First-principles data

We ran r²SCAN on La2Ag4GaAl3 [P-4m2] and found that its reflectance (450 nm) is 51 %, its reflectance (550 nm) is 55 %, its reflectance (633 nm) is 58 % and its reflectance (650 nm) is 58 %.